First-principles data

r2SCAN linear response, Monte Carlo gives FeLiCl₃ (Amm2) (transition: Curie) a Curie point from linear-response theory of 56 K.